Within DFT-HSE06, monoclinic La8Sb2Te4SeS [C2/m] (remark: doubtful: it includes the strain energy of another functional's geometry) is found to have an excess enthalpy over a mechanical mixture of P2/m La4SbTe2Se and P2/m La4SbTe2S of 0.334 meV atom⁻¹.